* Cu (copper) (Fm-3m, cubic), O_i–P_Cu defect pair, supercell of 108 sites, pair distance 3.98 Å, 1 shared host neighbour, O with 6 neighbouring Cu: DFT-r2SCAN P off-site displacement 0.04 angstrom